GGA-PBEsol run on bare Ru(0001), band of the rock of CH3 bonded to Si (mixed with the rock of CH3 bonded to Ru and Si; one mode per cell) at the reacting site after the step SiHMe3 → SiMe3* + H*, 1.0 nm² cell (remark: such values missed their lab check in r2SCAN+rVV10; the product may have lower forms) finished: harmonic wavenumber = 785 cm-1
r²SCAN+rVV10 run on amorphous La2Si2O7, reaction Si-O + HF → Si-F + H-O of one molecule with one Si-O bond, at one 1.61 Å bond picked for a low transition state, with the attacked Si bonded to 4 O, and the leaving O to 1 Si and 2 La at angles of 121° and 125° to the bond, in the product (remark: a learned potential made the glass; other bonds change too; the attacked bond doesn't fully break) finished: Bader charge of the attacked Si = 3.23 e, Bader charge of the leaving O = -1.45 e, Bader charge of the molecule's F = -0.87 e, Bader charge of the transferred H = 0.64 e
LAK on r²SCAN geometries run on In-Zn-O in the amorphous phase (In:Zn at. ratio 1:1), Zn atom (bonded to 5 O; 2.66 Å from the defect) at an O vacancy (charge 0; the missing O was bonded to 2 In and 2 Zn; nearest metals In at 1.4 Å, Zn at 1.7 Å, In at 2.6 Å, Zn at 2.7 Å and Zn at 3.0 Å) (remark: such values missed their lab check; a learned potential made the glass; it may ionize in a larger cell; the sign means little, as η is near 1) finished: quadrupole coupling C_Q of ⁶⁷Zn = -15.5 MHz
optB86b-vdW on r²SCAN geometries run on VN in P-6m2, Zn migration by the vacancy mechanism, on N's site, paired with a vacancy of N (remark: not checked against measurements; a structure wasn't relaxed in its final electronic state) finished: solute-vacancy binding energy (positive if they attract) = 0.41 eV
LC-ωPBE-D3(BJ)/SMD//B3LYP-D4 run on the aqueous cleavage of the Si-O bond of SiF3-OAl(OH)3⁻ (a cluster model of a silicate of Al) by water (helped by H3PO4), 3 further explicit waters, etchant at 1 mol/L, associative path (remark: this method missed its lab check; in ωB97M-V/SMD it lies below a neighboring minimum, so is no barrier from that side; includes the metal's uptake of water; the metal may hold too few waters; forms with a further bridge, which can be much lower, were left out) finished: Gibbs energy of the fourth transition state relative to the separated reactants (H transfer, 25 °C) = -12.6 kJ/mol
HSE06 hybrid DFT run on monoclinic HfO₂, (Cuᵢ + Ca_Hf) complex, spin-1/2 center with charge +2 and roughly C1 symmetry finished: net spin on all the Ca atoms = 0.01 electrons, net spin on all the Cu atoms = 0.00 electrons, net spin on all the Hf atoms = -0.04 electrons, net spin on all the O atoms = 1.03 electrons
vdW-DF2 run on AlEt3 adsorbed on W(110), with half a layer of O in threefold hollows (2×1), 0.88 intact molecules per nm² (remark: not checked against measurements; counts from the monomer, though the vapour can be largely dimers; at best metastable, as a reacted form is lower in r2SCAN+rVV10) finished: adsorption energy (negative if bound) = -1.02 eV
HSE06 hybrid DFT run on N_O point defect close to the interface of amorphous Al₂O₃ on amorphous InGaZnO₄, 2.7 Å from interface 2 in a-InGaZnO₄, coordinated by 1 Ga, 2 In and 1 Zn (remark: one site in one model; a metastable level; includes a wider rearrangement of the stack; this method missed its lab check; includes rebonding) finished: vertical level above valence band of amorphous InGaZnO4 (charge 0 to -1) = 2.72 eV, relaxation energy after the vertical transition (charge 0 to -1) = 1.43 eV, vertical level above valence band of amorphous InGaZnO4 (charge -1 to 0) = 0.36 eV, relaxation energy after the vertical transition (charge -1 to 0) = 0.93 eV, mass-weighted displacement ΔQ between the charge states (0/-1) = 9.5 amu^½ Å
optB86b-vdW on r²SCAN geometries run on hexagonal Ti₅Si₃ in P6₃/mcm, point defect Nb_Si (remark: not checked against measurements) finished: solution energy (against bulk Nb and bulk Si) = 3.41 eV
ωB97X-V run on activated complex through which WBr₅ and Al(CH₃)₃ exchange ligands in the gas phase to form W(CH₃)Br₄ and Al(CH₃)₂Br, doublet pathway finished: Al-Br distance (forming bond) = 2.78 Å, Al-Br Mayer bond order (forming bond) = 0.24
PBEsol on HSE06 geometries run on cubic MgO in Fm3̄m, point defect Tc_Mg, charge 0, spin 1/2, about D4h symmetry, nucleus: O with 6 Mg at 2.09 to 2.10 Å, 4.7 Å from the atom with the most spin, mean of 8 alike finished: isotropic ¹⁷O hyperfine coupling a = -0.77 MHz, axial ¹⁷O hyperfine coupling b (A∥ = a + 2b) = -0.26 MHz, quadrupole coupling eQVzz/h of ¹⁷O = -0.04 MHz, net spin on the atom (in its Voronoi cell) = 0.001 electrons
DD-RSH-CAM run on zincblende GeSi, point defect Pd_Ge (remark: less sure for a partly filled d or f shell) finished: transition level above valence band (+1/0) = 0.13 eV, transition level below conduction band (+1/0) = 0.88 eV
PBE0-D3(BJ)/SMD//B3LYP-D4 run on the aqueous cleavage of the Si-C bond of Si(OH)3-CH3 (a cluster model of a low-k organosilicate) by HF2⁻, no further explicit waters, etchant at 1 mol/L, associative path (remark: this method missed its lab check; B3LYP-D4 and ωB97M-V disagree, so the saddle may be misplaced; with so few waters the barrier may be far off) finished: Gibbs energy barrier at 25 °C (largest rise from the reactants or any minimum reached first) = 146.7 kJ/mol, log10 of the Eyring rate per bond in s⁻¹ (25 °C, 1 mol/L of etchant) = -12.9
r²SCAN on HSE06 geometries run on monoclinic ZrO₂ in P2₁/c, (Y_Zr + Al_Zr) complex, charge -1, spin 1/2, about C1 symmetry, nucleus: Zr with 7 O at 2.05 to 2.28 Å, 6.76 Å from the atom with the most spin (remark: this charge is never the stable one; the isotropic part is numerically unsure by about 3 MHz; the isotropic part lacks core polarization; in a test radical the isotropic part was over 25% off the all-electron value) finished: isotropic ⁹¹Zr hyperfine coupling a = -1.45 MHz
GGA-PBEsol run on hydroxylated α-cristobalite SiO₂(101) (single silanols, 4.9 OH/nm²), band of the antisymmetric Hf-Cl stretch of Cl bonded to Hf (one mode per cell) at the reacting site after the step Zr-O-H* + HfCl4 → Zr-O-HfCl3* + HCl (earlier: ZrCl4 binds at O-H and loses Cl as HCl, then H2O replaces the grafted group's Cl with OH, releasing HCl (three times)), 1.6 nm² surface cell (remark: such values missed their lab check in r2SCAN+rVV10; the product may have lower forms; less sure, as it couples to atoms that were held) finished: harmonic wavenumber = 304 cm-1
r²SCAN+rVV10 run on Ti_W defect in freestanding single-layer 2H-WSe₂ at −2% biaxial strain finished: most stable charge with Fermi level in mid gap = -1 e
r²SCAN ΔSCF on HSE06 geometries run on Al₂O₃ on (0001) Al₀.₂₅Ga₀.₇₅N, Al atom (bonded to 4 O at 1.79 to 1.94 Å and 1 Al at 2.46 Å; 1.5 Å from the defect's centre; 2.4 Å into the amorphous Al2O3 from the interface at the Ga face (0001) of Al0.25Ga0.75N) at an O vacancy (charge 0; 2.7 Å into the amorphous Al2O3 from the interface at the Ga face (0001) of Al0.25Ga0.75N) in a stack (remark: atoms' shifts narrowly missed their lab check; one small model of the interface; the glass has partly ordered; atoms move off their sites; the frozen core made Al's shifts 12% off in test molecules) finished: core-level Al 2p binding-energy shift (relative to the same atom without the defect) = -0.77 eV
PBEsol on r²SCAN+rVV10 geometries run on a free-standing (111) film of 6 cation layers cut from polar orthorhombic (Pca21) Hf0.5Zr0.5O2, polar axis c, Hf and Zr in alternate planes, with 1 × (OH⁻ added on the positive face and H⁺ added on the negative face), doped with 1 Ge for Hf per 45 Å² cell, dopants in the outermost cation layer at the polarization's positive face (remark: the same calculation in r2SCAN+rVV10 missed its lab check) finished: segregation energy from the film's middle (negative if favorable) = -0.746 eV per Ge
HSE06 (partly with r²SCAN force constants) + T-matrix and Boltzmann transport run on zincblende GaAs, point defect Auᵢ, charge state +1, free-carrier scattering neglected, defect concentration 1 × 10²⁰ cm⁻³ (remark: the same calculation in r2SCAN missed its lab check on dopants that give free carriers; the defect's scattering is probably a little low; rough, as an atom is too loosely held to be harmonic) finished: reduction of the lattice thermal conductivity at 300 K = 62 %, added thermal resistivity at 300 K = 36 m K/kW
RPBE at r²SCAN's lattice run on cubic Sc2O3 in Ia-3, Al on Sc's site next to F on O's site, charge 0, C1 symmetry, atom: the defect's Al, with 5 O and 1 F as neighbours finished: single-atom (Einstein) wavenumber (stiffest axis, with all other atoms held) = 423 cm-1
LAK on r²SCAN geometries run on amorphous phase of In-Ga-Zn-O with 1:4:1 cation stoichiometry, O atom (bonded to 2 Ga and 1 Zn; 3.54 Å from the defect) at interstitial H (charge -1; as H on metal; nearest metals In at 1.9 Å, Ga at 1.9 Å, Zn at 2.6 Å, Ga at 2.8 Å and Zn at 3.1 Å) (remark: such values missed their lab check; a learned potential made the glass; usually not the lowest form at this charge; includes a lasting rearrangement of the glass) finished: quadrupole coupling C_Q of ¹⁷O = 3.38 MHz
PBEsol on HSE06 geometries run on α-Al2O3 in R-3c, Be on Al's site, charge +1, spin 1, about C1 symmetry, nucleus: Al with 6 O at 1.83 to 1.99 Å, 1.87 Å from the atom with the most spin (remark: the isotropic part lacks core polarization) finished: isotropic ²⁷Al hyperfine coupling a = -10.6 MHz, axial ²⁷Al hyperfine coupling b (A∥ = a + 2b) = 0.46 MHz
r²SCAN+rVV10 run on a bilayer of BiTeI (Te-Bi-I from the bottom) in AbC BcA stacking, sites lettered from the bottom, anions in capitals finished: interlayer spacing between the facing atomic planes = 3.362 Å, interlayer shear mode of rigid layers = 10.1 cm-1, interlayer breathing mode of rigid layers = 21.0 cm-1
G0W0@ωB97X-D3(BJ)//ωB97X-D3(BJ) run on gaseous TiPhCl3, name: trichloro(phenyl)titanium (remark: not checked against measurements) finished: binding energy of occupied level 1 (counted from the highest, with levels of like energy grouped) = 9.7 eV, binding energy of occupied level 2 (counted from the highest, with levels of like energy grouped) = 10.6 eV, binding energy of occupied level 3 (counted from the highest, with levels of like energy grouped) = 11.5 eV, binding energy of occupied level 4 (counted from the highest, with levels of like energy grouped) = 12.0 eV, binding energy of occupied level 5 (counted from the highest, with levels of like energy grouped) = 12.5 eV, binding energy of occupied level 6 (counted from the highest, with levels of like energy grouped) = 12.6 eV
HSE06 hybrid DFT run on rhombohedral BaTiO₃, point defect La_Ti (remark: less sure for a partly filled d or f shell; the host's gap is unsure; not checked against measurements) finished: transition level above valence band (+1/-1) = 0.94 eV, transition level below conduction band (+1/-1) = 3.22 eV
r2SCAN meta-GGA run on amorphous TiN with one added Y atom, geometry-optimized from the largest cavities, site average (remark: this method missed its lab check; a learned potential made the glass; single hops understate the barrier to diffusion) finished: barrier of the easiest single hop = 2.15 eV
BEEF-vdW on rescaled rev-vdW-DF2 geometries run on Nb occupying a single Si vacancy 2.6 Å below the MnP-type RhSi(011) surface with Si termination, c > a > b cell setting (remark: the same calculation in rev-vdW-DF2 missed its lab check on pure metals) finished: substitution energy (Nb taken from solid Nb, Si returned to solid Si) = 1.43 eV
HISS run on interstitial O near the interface of SiO₂ on the polar faces of 4H-SiC, 2.2 Å into the 4H-SiC from interface 2, the C face, (000-1), of 4H-SiC against SiO2, bonded to 3 Si at charge +2, bonded to 1 C + 2 Si at charge -2, Fermi level at the VBM of 4H-SiC, against O2 molecules (remark: one site in one model; not checked against measurements) finished: formation energy (charge 0) = -0.41 eV
HSE06 hybrid DFT run on zincblende SiC, (V_Si + C_Si) complex, lowest-energy configuration for each charge state (remark: the spin is unsure; not checked against measurements) finished: lowest principal value of the elastic dipole (positive if it expands the crystal) (charge 0) = -14.4 eV, middle principal value of the elastic dipole (positive if it expands the crystal) (charge 0) = -9.8 eV, highest principal value of the elastic dipole (positive if it expands the crystal) (charge 0) = -4.8 eV
r²SCAN-D4/SMD//B3LYP-D4 with no outer waters run on aqueous conversion of [Ce(C6H15NO3)(H2O)5]³⁺ (capped square antiprismatic, doublet, ligand bound by 3 alcohol OH and 1 amine N, protonated at coordinated alcohol O ×3) to [Ce(C6H15NO3)(H2O)4]³⁺ (dodecahedral, doublet, ligand bound by 3 alcohol OH and 1 amine N, protonated at coordinated alcohol O ×3), balanced by liquid water; ligand, in any protonation state: triethanolamine (remark: not checked against measurements; Ce's f orbital was held fixed, which can move it by several kJ/mol) finished: standard Gibbs energy change at 25 °C = 1.7 kJ/mol
HISS run on wurtzite AlN, point defect C_Al, total magnetization (μB): 0 for q = -1, 1 for q = -2, metastable minimum for q = -1 (remark: it has rearranged away from the named sites; one charge is never the lowest (negative U); one vibration describes it poorly; such values missed their lab check) finished: Huang Rhys factor (charge -1, from the geometry of charge -2) = 22, effective phonon energy (charge -1, along the -1/-2 configuration coordinate) = 72 meV, effective phonon energy (charge -2, along the -1/-2 configuration coordinate) = 43 meV
PBEsol ΔSCF on r²SCAN+rVV10 geometries run on adsorbate-free CoSi₂(111) cut to expose an intact Si-Co-Si sandwich layer, I atom (bonded to Ti, and to Si of the surface) of intact adsorbed TiI4, θ = 0.91 nm⁻² (remark: not checked against measurements; partly dissociated, with a bond stretched by over 18%; at best metastable, as a reacted form is lower) finished: core-level I 3d5/2 binding-energy shift (relative to I bonded to Ti in gaseous titanium tetraiodide, after adding the adsorbate-free surface's work function) = -1.51 eV